Calculated properties

Crystal  Space group  Functional  Enthalpy of formation [eV per atom]
La3Si2  P4/mbm  rev-vdW-DF2  -0.65